Relaxed structures from a DFT study of a neutral Se atom on Ge's site in clean Ge(001)-2×1, strained by −3.0% in its plane

They can include metastable forms and reference structures, such as a clean host or a free molecule. Learned potentials proposed many of the starting structures, and made any amorphous part.

A slab (Ge111H16Se), relaxed in r2SCAN+rVV10 with the first 32 atoms held:
128
Lattice="10.975 0 0 0 10.975 0 0 0 32.5" pbc="T T F"
H 3.304 0.56 6
H 8.791 0.56 6
H 4.928 2.184 6
H 10.415 2.184 6
H 0.56 3.304 6
H 6.047 3.304 6
H 2.184 4.928 6
H 7.671 4.928 6
H 3.304 6.047 6
H 8.791 6.047 6
H 4.928 7.671 6
H 10.415 7.671 6
H 0.56 8.791 6
H 6.047 8.791 6
H 2.184 10.415 6
H 7.671 10.415 6
Ge 4.116 1.372 7.026
Ge 9.603 1.372 7.026
Ge 1.372 4.116 7.026
Ge 6.859 4.116 7.026
Ge 4.116 6.859 7.026
Ge 9.603 6.859 7.026
Ge 1.372 9.603 7.026
Ge 6.859 9.603 7.026
Ge 0 0 8.47
Ge 5.487 0 8.47
Ge 2.744 2.744 8.47
Ge 8.231 2.744 8.47
Ge 0 5.487 8.47
Ge 5.487 5.487 8.47
Ge 2.744 8.231 8.47
Ge 8.231 8.231 8.47
Ge 1.373 1.37 9.905
Ge 6.858 1.374 9.91
Ge 4.116 4.116 9.91
Ge 9.604 4.115 9.904
Ge 1.37 6.861 9.912
Ge 6.859 6.858 9.904
Ge 4.114 9.605 9.905
Ge 9.604 9.603 9.912
Ge 2.742 -0.001 11.349
Ge 0.002 2.742 11.34
Ge 8.234 5.489 11.344
Ge 5.485 8.23 11.339
Ge 8.231 0.003 11.351
Ge 5.483 2.741 11.358
Ge 2.745 5.49 11.353
Ge -0.001 8.232 11.361
Ge 4.107 1.367 12.802
Ge 9.613 1.372 12.791
Ge 1.37 4.11 12.785
Ge 6.864 4.121 12.789
Ge 4.113 6.873 12.793
Ge 9.597 6.854 12.801
Ge 1.376 9.608 12.802
Ge 6.853 9.599 12.78
Ge 0.005 0.007 14.247
Ge 2.727 2.734 14.246
Ge 8.243 2.753 14.227
Ge 0.006 5.484 14.236
Ge 5.492 5.499 14.225
Ge 8.223 8.235 14.235
Ge 5.474 10.954 14.235
Ge 2.751 8.243 14.252
Ge 6.886 1.344 15.64
Ge 1.366 1.37 15.72
Ge 4.1 4.141 15.656
Ge 9.627 4.096 15.693
Ge 1.373 6.858 15.676
Ge 6.827 6.888 15.691
Ge 4.114 9.608 15.724
Ge 9.602 9.601 15.672
Ge 5.417 2.655 17.016
Ge 2.735 5.484 17.124
Ge 8.309 5.575 17.068
Ge 10.967 8.224 17.109
Ge 8.225 10.962 17.116
Ge 2.74 0.006 17.177
Ge 0 2.742 17.184
Ge 5.478 8.234 17.189
Ge 4.126 1.4 18.618
Ge 9.565 1.35 18.587
Ge 1.39 4.134 18.601
Se 6.83 4.096 18.581
Ge 4.081 6.836 18.602
Ge 9.62 6.895 18.621
Ge 1.343 9.578 18.601
Ge 6.877 9.623 18.602
Ge 5.5 0.016 20.041
Ge 0.023 5.511 20.039
Ge 10.941 10.959 20.046
Ge 2.774 2.795 20.064
Ge 2.688 8.183 20.072
Ge 8.266 8.29 20.068
Ge 8.238 2.626 20.166
Ge 5.401 5.55 20.173
Ge 1.357 1.388 21.409
Ge 9.588 4.154 21.433
Ge 4.09 9.607 21.413
Ge 6.88 6.908 21.466
Ge 6.792 1.327 21.634
Ge 4.104 4.109 21.635
Ge 1.34 6.839 21.603
Ge 9.618 9.627 21.6
Ge 2.721 0.012 22.832
Ge 10.96 2.755 22.842
Ge 8.212 5.497 22.881
Ge 5.457 8.268 22.874
Ge 5.469 2.739 23.119
Ge 2.724 5.49 23.095
Ge 10.961 8.23 23.084
Ge 8.227 10.963 23.093
Ge 9.557 1.524 24.443
Ge 1.517 9.558 24.44
Ge 3.958 1.37 24.45
Ge 1.413 3.959 24.474
Ge 6.991 4.078 24.474
Ge 9.459 6.892 24.47
Ge 4.063 7.009 24.459
Ge 6.914 9.451 24.496
Ge 0.683 0.683 25.261
Ge 10.293 4.793 25.298
Ge 6.157 6.176 25.303
Ge 4.818 10.274 25.324
Ge 2.362 2.335 26.118
Ge 8.609 3.119 26.118
Ge 7.853 7.83 26.142
Ge 3.103 8.608 26.124

A slab (Ge111H16Se, net moment 1 μB), relaxed in r2SCAN+rVV10 with the first 32 atoms held:
128
Lattice="10.975 0 0 0 10.975 0 0 0 32.5" pbc="T T F"
H 3.304 0.56 6
H 8.791 0.56 6
H 4.928 2.184 6
H 10.415 2.184 6
H 0.56 3.304 6
H 6.047 3.304 6
H 2.184 4.928 6
H 7.671 4.928 6
H 3.304 6.047 6
H 8.791 6.047 6
H 4.928 7.671 6
H 10.415 7.671 6
H 0.56 8.791 6
H 6.047 8.791 6
H 2.184 10.415 6
H 7.671 10.415 6
Ge 4.116 1.372 7.026
Ge 9.603 1.372 7.026
Ge 1.372 4.116 7.026
Ge 6.859 4.116 7.026
Ge 4.116 6.859 7.026
Ge 9.603 6.859 7.026
Ge 1.372 9.603 7.026
Ge 6.859 9.603 7.026
Ge 0 0 8.47
Ge 5.487 0 8.47
Ge 2.744 2.744 8.47
Ge 8.231 2.744 8.47
Ge 0 5.487 8.47
Ge 5.487 5.487 8.47
Ge 2.744 8.231 8.47
Ge 8.231 8.231 8.47
Ge 1.373 1.37 9.905
Ge 6.859 1.373 9.91
Ge 4.116 4.116 9.91
Ge 9.604 4.114 9.904
Ge 1.37 6.86 9.911
Ge 6.859 6.858 9.904
Ge 4.114 9.605 9.905
Ge 9.604 9.602 9.911
Ge 0.003 2.742 11.342
Ge 8.234 5.488 11.343
Ge 5.485 8.231 11.34
Ge 2.742 10.973 11.349
Ge 8.231 0.002 11.351
Ge 5.483 2.74 11.357
Ge 2.743 5.488 11.353
Ge -0.001 8.231 11.359
Ge 4.108 1.366 12.801
Ge 9.614 1.37 12.79
Ge 1.371 4.108 12.789
Ge 6.863 4.12 12.788
Ge 4.111 6.872 12.791
Ge 9.597 6.853 12.798
Ge 1.375 9.605 12.801
Ge 6.853 9.599 12.784
Ge 0.005 0.004 14.246
Ge 2.729 2.73 14.248
Ge 8.242 2.75 14.226
Ge 0.002 5.482 14.236
Ge 5.49 5.498 14.222
Ge 8.225 8.232 14.234
Ge 5.473 10.955 14.238
Ge 2.749 8.24 14.252
Ge 6.888 1.344 15.645
Ge 1.366 1.365 15.72
Ge 4.101 4.143 15.656
Ge 9.626 4.09 15.693
Ge 1.37 6.856 15.676
Ge 6.824 6.886 15.687
Ge 4.113 9.604 15.723
Ge 9.603 9.598 15.673
Ge 5.415 2.656 17.02
Ge 2.73 5.48 17.123
Ge 8.299 5.567 17.067
Ge 10.965 8.22 17.112
Ge 8.224 10.955 17.118
Ge 2.739 -0.001 17.178
Ge -0.001 2.736 17.184
Ge 5.477 8.232 17.187
Ge 9.567 1.341 18.586
Ge 4.124 1.392 18.623
Ge 1.389 4.127 18.602
Se 6.832 4.086 18.575
Ge 4.077 6.833 18.596
Ge 9.617 6.886 18.624
Ge 1.344 9.57 18.604
Ge 6.875 9.616 18.604
Ge 5.497 0.006 20.044
Ge 0.019 5.499 20.04
Ge 10.937 10.946 20.047
Ge 2.769 2.785 20.067
Ge 2.686 8.173 20.075
Ge 8.26 8.279 20.07
Ge 8.239 2.608 20.168
Ge 5.391 5.541 20.162
Ge 1.356 1.372 21.411
Ge 9.588 4.141 21.435
Ge 4.09 9.595 21.417
Ge 6.875 6.89 21.463
Ge 6.792 1.312 21.639
Ge 4.101 4.098 21.634
Ge 1.337 6.827 21.603
Ge 9.614 9.615 21.602
Ge 10.953 2.734 22.842
Ge 2.719 10.971 22.835
Ge 8.205 5.481 22.881
Ge 5.45 8.243 22.874
Ge 5.466 2.726 23.12
Ge 2.718 5.476 23.097
Ge 10.957 8.216 23.085
Ge 8.22 10.943 23.1
Ge 9.551 1.505 24.447
Ge 1.511 9.545 24.442
Ge 3.953 1.358 24.453
Ge 1.405 3.942 24.467
Ge 6.982 4.07 24.474
Ge 9.45 6.882 24.47
Ge 4.058 6.992 24.464
Ge 6.901 9.43 24.494
Ge 0.677 0.668 25.266
Ge 10.282 4.778 25.287
Ge 6.144 6.157 25.326
Ge 4.81 10.262 25.334
Ge 2.354 2.324 26.115
Ge 8.601 3.107 26.114
Ge 7.845 7.817 26.144
Ge 3.093 8.592 26.124

A slab (Ge111H16Se), relaxed in r2SCAN+rVV10 with the first 32 atoms held:
128
Lattice="10.975 0 0 0 10.975 0 0 0 32.5" pbc="T T F"
H 3.304 0.56 6
H 8.791 0.56 6
H 4.928 2.184 6
H 10.415 2.184 6
H 0.56 3.304 6
H 6.047 3.304 6
H 2.184 4.928 6
H 7.671 4.928 6
H 3.304 6.047 6
H 8.791 6.047 6
H 4.928 7.671 6
H 10.415 7.671 6
H 0.56 8.791 6
H 6.047 8.791 6
H 2.184 10.415 6
H 7.671 10.415 6
Ge 4.116 1.372 7.026
Ge 9.603 1.372 7.026
Ge 1.372 4.116 7.026
Ge 6.859 4.116 7.026
Ge 4.116 6.859 7.026
Ge 9.603 6.859 7.026
Ge 1.372 9.603 7.026
Ge 6.859 9.603 7.026
Ge 0 0 8.47
Ge 5.487 0 8.47
Ge 2.744 2.744 8.47
Ge 8.231 2.744 8.47
Ge 0 5.487 8.47
Ge 5.487 5.487 8.47
Ge 2.744 8.231 8.47
Ge 8.231 8.231 8.47
Ge 1.372 1.373 9.912
Ge 6.869 1.36 9.91
Ge 4.114 4.114 9.904
Ge 9.609 4.112 9.908
Ge 1.36 6.869 9.91
Ge 6.861 6.861 9.901
Ge 4.112 9.609 9.908
Ge 9.604 9.604 9.92
Ge 5.465 2.715 11.338
Ge 2.715 5.465 11.338
Ge 8.252 5.51 11.338
Ge 5.51 8.252 11.338
Ge 8.237 0.002 11.376
Ge 10.973 2.742 11.358
Ge 0.002 8.237 11.376
Ge 2.742 10.973 11.358
Ge 6.927 4.041 12.703
Ge 4.04 6.927 12.703
Ge 4.115 1.358 12.815
Ge 9.61 1.384 12.819
Ge 1.358 4.115 12.815
Ge 9.604 6.859 12.824
Ge 1.384 9.61 12.819
Ge 6.859 9.604 12.824
Ge 2.748 2.748 14.245
Se 5.515 5.515 14.238
Ge 0.027 0.027 14.277
Ge 8.244 2.762 14.281
Ge 10.972 5.486 14.27
Ge 2.762 8.245 14.281
Ge 8.239 8.239 14.271
Ge 5.486 10.972 14.27
Ge 1.397 1.397 15.749
Ge 6.868 1.373 15.696
Ge 9.614 4.13 15.748
Ge 1.373 6.869 15.695
Ge 4.13 9.614 15.748
Ge 9.617 9.618 15.7
Ge 4.057 4.057 15.781
Ge 6.965 6.965 15.883
Ge 8.251 0.017 17.14
Ge 0.016 8.252 17.14
Ge 2.766 0.023 17.205
Ge 5.529 2.749 17.157
Ge 0.023 2.766 17.205
Ge 2.749 5.53 17.156
Ge 8.285 5.495 17.25
Ge 5.496 8.285 17.25
Ge 4.162 1.407 18.634
Ge 9.604 1.367 18.619
Ge 6.857 4.116 18.642
Ge 1.408 4.162 18.633
Ge 4.117 6.857 18.642
Ge 9.675 6.904 18.649
Ge 1.367 9.604 18.618
Ge 6.904 9.675 18.649
Ge 5.568 0.091 20.11
Ge 8.242 2.744 20.069
Ge 2.789 2.789 20.064
Ge 5.459 5.459 20.093
Ge 0.091 5.567 20.11
Ge 2.744 8.242 20.069
Ge 8.276 8.276 20.067
Ge 10.949 10.949 20.077
Ge 1.384 1.386 21.422
Ge 9.639 4.152 21.43
Ge 6.873 6.875 21.428
Ge 4.15 9.64 21.43
Ge 6.914 1.434 21.635
Ge 4.114 4.113 21.623
Ge 1.434 6.914 21.635
Ge 9.606 9.606 21.615
Ge 2.767 0.03 22.852
Ge 0.027 2.769 22.853
Ge 8.257 5.517 22.856
Ge 5.513 8.257 22.856
Ge 8.264 0.028 23.1
Ge 5.518 2.78 23.11
Ge 2.78 5.517 23.11
Ge 0.029 8.263 23.099
Ge 4.184 1.251 24.461
Ge 9.786 1.354 24.47
Ge 1.253 4.181 24.461
Ge 6.847 4.3 24.478
Ge 9.672 6.741 24.46
Ge 4.302 6.842 24.48
Ge 6.742 9.669 24.459
Ge 1.358 9.784 24.468
Ge 2.082 2.079 25.283
Ge 8.955 3.463 25.274
Ge 7.576 7.573 25.292
Ge 3.466 8.95 25.275
Ge 0.416 0.411 26.139
Ge 10.622 5.133 26.122
Ge 5.135 10.619 26.121
Ge 5.911 5.906 26.151

A slab (Ge111H16Se), relaxed in r2SCAN+rVV10 with the first 32 atoms held:
128
Lattice="10.975 0 0 0 10.975 0 0 0 32.5" pbc="T T F"
H 3.304 0.56 6
H 8.791 0.56 6
H 4.928 2.184 6
H 10.415 2.184 6
H 0.56 3.304 6
H 6.047 3.304 6
H 2.184 4.928 6
H 7.671 4.928 6
H 3.304 6.047 6
H 8.791 6.047 6
H 4.928 7.671 6
H 10.415 7.671 6
H 0.56 8.791 6
H 6.047 8.791 6
H 2.184 10.415 6
H 7.671 10.415 6
Ge 4.116 1.372 7.026
Ge 9.603 1.372 7.026
Ge 1.372 4.116 7.026
Ge 6.859 4.116 7.026
Ge 4.116 6.859 7.026
Ge 9.603 6.859 7.026
Ge 1.372 9.603 7.026
Ge 6.859 9.603 7.026
Ge 0 0 8.47
Ge 5.487 0 8.47
Ge 2.744 2.744 8.47
Ge 8.231 2.744 8.47
Ge 0 5.487 8.47
Ge 5.487 5.487 8.47
Ge 2.744 8.231 8.47
Ge 8.231 8.231 8.47
Ge 1.372 1.372 9.912
Ge 6.866 1.363 9.912
Ge 4.114 4.114 9.906
Ge 9.611 4.109 9.906
Ge 1.363 6.866 9.912
Ge 6.86 6.86 9.9
Ge 4.109 9.612 9.906
Ge 9.603 9.603 9.919
Ge 5.465 2.719 11.344
Ge 2.718 5.465 11.344
Ge 8.253 5.508 11.334
Ge 5.508 8.253 11.334
Ge 8.235 0.002 11.373
Ge 10.972 2.739 11.36
Ge 0.002 8.235 11.373
Ge 2.739 10.972 11.36
Ge 6.934 4.044 12.707
Ge 4.044 6.934 12.707
Ge 4.109 1.359 12.818
Ge 9.605 1.38 12.818
Ge 1.359 4.11 12.818
Ge 9.604 6.855 12.818
Ge 1.38 9.605 12.818
Ge 6.855 9.604 12.818
Se 5.491 5.492 14.249
Ge 0.005 0.005 14.273
Ge 2.732 2.732 14.258
Ge 8.242 2.757 14.285
Ge 10.969 5.482 14.266
Ge 2.757 8.242 14.284
Ge 8.224 8.224 14.26
Ge 5.482 10.969 14.266
Ge 1.373 1.373 15.748
Ge 6.86 1.367 15.696
Ge 9.613 4.125 15.746
Ge 1.367 6.86 15.696
Ge 4.124 9.614 15.746
Ge 9.598 9.598 15.701
Ge 4.034 4.034 15.807
Ge 6.943 6.943 15.861
Ge 10.973 8.232 17.14
Ge 8.232 10.974 17.14
Ge 2.746 0.004 17.205
Ge 0.004 2.746 17.205
Ge 5.509 2.722 17.167
Ge 2.722 5.51 17.167
Ge 8.259 5.473 17.239
Ge 5.473 8.259 17.238
Ge 4.135 1.388 18.638
Ge 9.577 1.354 18.619
Ge 1.388 4.135 18.638
Ge 6.844 4.089 18.642
Ge 4.089 6.844 18.642
Ge 9.642 6.891 18.642
Ge 1.354 9.577 18.619
Ge 6.89 9.642 18.642
Ge 5.509 0.026 20.089
Ge 8.189 2.691 20.09
Ge 2.795 2.795 20.084
Ge 0.026 5.51 20.089
Ge 5.466 5.466 20.074
Ge 2.691 8.189 20.09
Ge 8.281 8.281 20.085
Ge 10.954 10.954 20.058
Ge 1.38 1.381 21.421
Ge 9.592 4.106 21.438
Ge 6.87 6.871 21.431
Ge 4.105 9.593 21.438
Ge 6.84 1.356 21.628
Ge 4.137 4.137 21.621
Ge 1.356 6.839 21.629
Ge 9.628 9.628 21.615
Ge 2.736 0 22.853
Ge -0.001 2.737 22.854
Ge 8.221 5.483 22.858
Ge 5.483 8.223 22.859
Ge 5.487 2.745 23.105
Ge 2.746 5.487 23.106
Ge 10.973 8.231 23.098
Ge 8.231 10.973 23.098
Ge 3.96 1.412 24.463
Ge 9.565 1.516 24.466
Ge 1.414 3.959 24.465
Ge 7.002 4.079 24.475
Ge 9.451 6.899 24.462
Ge 4.08 7.002 24.475
Ge 6.902 9.45 24.463
Ge 1.516 9.564 24.466
Ge 0.691 0.69 25.289
Ge 10.282 4.793 25.27
Ge 6.182 6.181 25.299
Ge 4.795 10.281 25.27
Ge 2.361 2.359 26.137
Ge 8.616 3.126 26.127
Ge 7.855 7.852 26.137
Ge 3.127 8.616 26.126
